At the r²SCAN+rVV10 level, a film of monoclinic Ti8Se3(001) on cubic TaN(100) shows an ideal work of separation (W_sep) of 3.06 J/m2, a shortest interatomic distance across the interface of 1.97 Å and a contact potential difference (CPD) of 1.01 eV.

According to r²SCAN+rVV10, a film of α-Ti3SiC2(0001) on hexagonal Ti5Si3(10-10) has an ideal work of separation (W_sep) of 4.26 J/m2, a shortest interatomic distance across the interface of 2.45 Å and a contact potential difference (CPD) of 1.48 eV.

At the r²SCAN+rVV10 level, a film of trigonal Sb2Te(0001) on monoclinic TaSb2(20-1) shows an ideal work of separation (W_sep) of 0.510 J/m2, a shortest interatomic distance across the interface of 3.10 Å and a contact potential difference (CPD) of -0.821 eV.

At the r²SCAN+rVV10 level, bilayer Pb2Bi2Se5 (remark: this method failed a lab check: work of separation) shows a work of adhesion (Wad) of 0.303 J/m2.